CN* on Mo(111) by rev-vdW-DF2 → net Bader charge on the adsorbate -1.60 e, work function change on adsorption (one adsorbate per 1.2 nm²) 0.04 eV, highest harmonic wavenumber of the adsorbate 1049 cm-1
SiH2 adsorbed on Ru(0001) by rev-vdW-DF2 → net Bader charge on the adsorbate 0.32 e, work function change on adsorption (one adsorbate per 1.02 nm²) -0.18 eV, highest harmonic wavenumber of the adsorbate 2114 cm-1